HSE06 predicts that MnHCO<sub>3</sub> in P2<sub>1</sub>/c has a max abs(m) in Mn atomic spheres of 4.23 μ_B.